DFT results

beta-Ga2O3 (C2/m), In on Ga's site next to interstitial O, charge -1, spin 1/2, on the Ga site with 6 O at a mean 2.00 Å, about C1 symmetry
functional: r2SCAN on HSE06 geometries
remark: this charge is never the stable one
integrated spin density summed over all Ga sites: -0.02 electrons
integrated spin density summed over all In sites: -0.01 electrons
integrated spin density summed over all O sites: 1.03 electrons

hexagonal GaN, Sr_Ga, net charge 0, electron spin 1/2, roughly Cs local symmetry
functional: DD-PBE0 on HSE06 geometries
integrated spin density summed over all Ga sites: -0.02 electrons
integrated spin density summed over all N sites: 0.97 electrons
integrated spin density summed over all Sr sites: 0.05 electrons

cubic GaP, (Te_P–H_i) defect complex, net charge +1, electron spin 1/2, roughly Cs local symmetry
functional: PBEsol on HSE06 geometries
remark: this charge is never the stable one
integrated spin density summed over all Ga sites: 0.45 electrons
integrated spin density summed over all H sites: 0.18 electrons
integrated spin density summed over all P sites: 0.37 electrons
integrated spin density summed over all Te sites: 0.01 electrons